monoclinic HfO2, N-on-O substitution complexed with an Y-on-Hf substitution (N_O–Y_Hf), charge +3, spin 1/2, on the O site with 3 Hf at a mean 2.08 Å, about C1 symmetry, nucleus: Hf with 7 O at 2.03 to 2.49 Å, 3.41 Å from the atom with the most spin by HSE06 (remark: the isotropic part lacks core polarization) → isotropic hyperfine coupling constant of ¹⁷⁷Hf 7.36 MHz, ¹⁷⁷Hf anisotropic hyperfine parameter b (A∥ = a + 2b) 1.16 MHz